When an interstitial N atom (N_i) in 3C-SiC (ground-state configuration in each charge state) is calculated with HSE06 (remark: not checked against measurements), the defect relaxation volume for q = 0 is 11.4 Å³, the min. slope of formation energy vs. (001) biaxial tensile strain across orientational variants of the defect, charge 0 is -316 meV/%, the maximum dE_f/dε over defect orientations for biaxial tensile strain in the (001) plane, charge state 0 is -23 meV/%, the strain sensitivity of the defect formation energy under [110] uniaxial tensile stress, signed minimum over orientations (q = 0) is -167 meV/% and the strain sensitivity of the defect formation energy under [110] uniaxial tensile stress, signed maximum over orientations (q = 0) is 4 meV/%.
When an oxygen divacancy (V_O–V_O) in orthorhombic HfO2 (space group Pca21, No. 29) (ground-state configuration in each charge state) is calculated with r²SCAN (remark: not checked against measurements), the Ω_rel for q = -2 with EF at the valence-band maximum is -0.2 Å³, the relaxation volume for q = -2, EF at the CBM is -3.8 Å³, the slope of defect formation energy vs. (001) biaxial tensile strain, charge state -2, Fermi level at VBM is 55 meV/% and the slope of defect formation energy vs. tensile strain, uniaxial stress along [100], charge -2, Fermi level at the valence band edge is 89 meV/%.